| Formula | Symmetry | Method | Remark | Result |
|---|---|---|---|---|
| LaTiO2N | P1 | r²SCAN | - | nearest-neighbour bond length d(Ti–N) 1.81 angstrom; nearest-neighbour bond length d(Ti–O) 1.90 angstrom; nearest-neighbour bond length d(La–O) 2.39 angstrom |
| Sr2Pt2Sn | Immm | r²SCAN | - | width of the hyperbolic region 0.29 eV; avg. Im ε_inter for λ from 800 to 2500 nm 23 |
| Ca₃N₂ | Pbcn, No. 60 | r²SCAN | - | average QTAIM charge of Ca 1.37 e; average QTAIM charge of N -2.06 e |
| BHfInZr₂ | P4/mmm, No. 123 | r²SCAN | - | ratio of absorption cross-section to particle volume for a small sphere suspended in water at wavelengths of 400 to 700 nm 7.6 μm²/μm³; ratio of absorption cross-section to particle volume for a small sphere suspended in water at wavelengths of 700 to 1350 nm 2.6 μm²/μm³ |
| La2AuSi | Amm2 | r²SCAN | - | bulk modulus B_0 64 GPa |
| AlBa₅Zn₄ | P4/mmm, No. 123 | r²SCAN | - | average QTAIM charge of Ba 1.05 e; average QTAIM charge of Zn -1.02 e; average QTAIM charge of Al -1.14 e |
| BeRbScSe₃ | Cmcm, No. 63 | r²SCAN+rVV10 shifted to the HSE06 gap | - | index of refraction along a at a wavelength of 589 nm 2.65; refractive index along the b axis at 589 nm 2.35; refractive index for 589 nm light polarised parallel to the c-axis 2.56 |
| TiIr | P4/mmm | r²SCAN | - | unscreened plasma frequency 6.19 eV; RMS Fermi velocity 4.78 ×10⁵ m/s; ρλ 6.83 ×10⁻¹⁶ Ω m²; lowest Drude plasma frequency 5.61 eV; max. plasma freq. 7.22 eV; ρλ along the most favorable axis 5.29 ×10⁻¹⁶ Ω m² |
| CN₂OSc₄ | I4/mmm, No. 139 | r²SCAN | - | average Bader volume of Sc 8.9 Å3; average Bader volume of C 15.8 Å3; average Bader volume of O 12.7 Å3; average Bader volume of N 14.5 Å3 |
| AlMo₂Si | P4mm, No. 99 | r²SCAN | - | C11 341 GPa; C12 115 GPa; C13 149 GPa; C33 356 GPa; C44 167 GPa; C66 156 GPa |
| La₄MgNi₂ | Cc, No. 9 | r²SCAN | - | electric field gradient V_zz at Mg -0.68 ×10²¹ V/m²; EFG asymmetry parameter η at the Mg site 0.97; absolute value of the nuclear quadrupole coupling constant of magnesium 3.26 MHz; highest Mg NQR frequency 0.867 MHz |
| CoIr5Al6 | Cmmm | r²SCAN | - | G 127 GPa; Young modulus 323 GPa; Poisson's ratio 0.27; mass per unit volume 12.4 g/cm³; bulk modulus 235 GPa; universal elastic anisotropy index 0.15 |
| Y2CuAs2 | P63/mmc | r²SCAN | - | nearest-neighbour bond length d(Cu–As) 2.37 angstrom; nearest-neighbour bond length d(Y–As) 2.85 angstrom |
| O3-CrNaO₂ | - | r²SCAN+U | - | first-order pressure coefficient of the electronic gap 11.9 meV/GPa; calculated dE_g/d ln V -1.61 eV; calculated hydrostatic deformation potential of the lowest direct gap (dE/d ln V) -1.49 eV; volume scaling exponent of the magnetic moment 0.17; bulk modulus 135 GPa |
| FeNiO₆Te | P4₂nm, No. 102 | r²SCAN+U | - | first-order pressure coefficient of the electronic gap -4.5 meV/GPa; calculated dE_g/d ln V 0.82 eV; calculated hydrostatic deformation potential of the lowest direct gap (dE/d ln V) 1.16 eV; volume scaling exponent of the magnetic moment 0.32; bulk modulus 183 GPa |
| AlRu₂Zr | Fm3̄m, No. 225 | r²SCAN | - | C11 334 GPa; C12 137 GPa; C44 76.1 GPa |
| K₄NpSe₈Y₃ | R3̄m, No. 166 | r²SCAN+rVV10 shifted to the HSE06 gap | - | n_∞ 2.26; electronic dielectric constant 5.09; refractive index n (λ = 589 nm) 2.50; long-wavelength Δn 0.176; birefringence at 589 nm 0.473; direct optical absorption onset E_onset at 1 μm⁻¹ 2.11 eV |
| AlCoS₇Y₃ | P6₃, No. 173 | r²SCAN | - | effective mass of holes in the a–b plane 14 m_e; hole effective mass along the c axis 2.4 m_e |
| TlCm₃O₆ | Cmc2₁, No. 36 | r²SCAN | - | nearest-neighbour bond length d(Tl–O) 2.09 angstrom; nearest-neighbour distance d(Cm–O) 2.32 angstrom |
| Eu₂GeNi₄Si₃ | P4mm, No. 99 | r²SCAN | - | number of 5d electrons per europium atom in filled states 2.0; centroid of the occupied Eu 5d PDOS (E_F = 0) -3.48 eV; number of 4f electrons per europium atom in filled states 6.7; centroid of the occupied Eu 4f PDOS (E_F = 0) -0.38 eV; number of 3d electrons per nickel atom in filled states 8.9; centroid of the occupied Ni 3d PDOS (E_F = 0) -2.21 eV |
| AlGa₄Ni₃Y₂ | P4̄m2, No. 115 | r²SCAN | - | Im ε_inter at ħω = 0.5 eV 69; Im ε_inter at ħω = 0.75 eV 45; Im ε_inter at ħω = 1 eV 28; Im ε_inter at ħω = 1.25 eV 21; Im ε_inter at ħω = 1.5 eV 17; Im ε_inter at ħω = 2 eV 13 |
| LaRu6Ge3Si | P-6m2 | r²SCAN | - | ΔE_f -0.4 eV/atom |
| AgAu₂Cu | I4/mmm, No. 139 | r²SCAN | - | (ρλ)_max (worst transport axis) 9.26 ×10⁻¹⁶ Ω m² |
| S₃SiTl₂ | P1̄, No. 2 | r²SCAN+rVV10 | - | electron m* at 19° relative to [101̄] 0.31 m_e; electron m* at 13° relative to [11̄1] 0.62 m_e; m_e* at 5° from b 2.1 m_e |
| Y2Ru5GeB2 | P4/mbm | r²SCAN | - | CIELAB lightness L* 70; CIELAB a* 3; CIE b* -1; chroma in the CIE L*a*b* colour space 3 |
| NdMn2Si2 | I4/mmm | r²SCAN | - | ε_1 at 633 nm 13; ε_2 at 633 nm 16 |
| BNZr₃ | Cmcm, No. 63 | r²SCAN | - | volume per atom 15 A^3/atom |
| CrHfTe₄ | P2/m, No. 10 | r²SCAN+rVV10 | metallic, and in good metals electrons carry most of the heat | B/G 2.02; v_l 2.74 km/s; shear-wave speed c_s 1.50 km/s; average sound speed v_avg 1.67 km/s; T_D 163 K; theoretical minimum κ_L 0.34 W/(m·K) |
| Ge₇Ru₃ | Im3̄m, No. 229 | r²SCAN | - | N_4d(E_F) of Ru in states/(eV·Ru atom) 0.46; N_4s(E_F) of Ge in states/(eV·Ge atom) 0.054; N_4p(E_F) of Ge in states/(eV·Ge atom) 0.32 |
| As₂ScZr | R3̄m, No. 166 | r²SCAN | - | avg. Im ε_inter for λ from 800 to 2500 nm 8.5 |
| GaSe₂ | P1̄, No. 2 | r²SCAN+rVV10 | - | m* of holes at 6° from the a-axis 0.84 m_e; valence-band hole effective mass at an angle of 17° to the reciprocal axis c* 2.6 m_e; hole effective mass at 20° from the b axis 6.9 m_e |
| La₆MnS₁₄Sn₂ | P3, No. 143 | r²SCAN | - | effective mass of holes in the a–b plane 5.7 m_e; hole effective mass along the c axis 5.9 m_e |